PBE0-D3(BJ)//ωB97X-D3(BJ) run on bimolecular gas-phase exchange GeCl(CH3)3 + Al(CH3)3 → Ge(CH3)4 + Al(CH3)2Cl (remark: not checked against measurements) finished: enthalpic barrier at 298 K from infinitely separated reactants along the singlet reaction path = 57.5 kJ mol⁻¹
ωB97M-V//ωB97X-D3(BJ) run on the gas-phase protolysis CrO2Cl2 + H2O2 → CrO2(OOH)Cl + HCl (remark: this method missed its lab check on activation energies) finished: enthalpic barrier at 298 K from infinitely separated reactants along the singlet reaction path = 70.5 kJ mol⁻¹
ωB97M-V//ωB97X-D3(BJ) run on bimolecular gas-phase exchange SiF4 + BCl3 → SiClF3 + BCl2F (remark: not checked against measurements) finished: enthalpic barrier at 298 K from infinitely separated reactants along the singlet reaction path = 106.1 kJ mol⁻¹
PBE0-D3(BJ)//ωB97X-D3(BJ) run on gas-phase ligand exchange Al(CH3CH(CH3)O)(CH3)2 + SiCl(CH3)3 → Al(CH3)2Cl + Si(CH3)3(OCH(CH3)2) (remark: not checked against measurements) finished: enthalpic barrier at 298 K from infinitely separated reactants along the singlet reaction path = -15.5 kJ mol⁻¹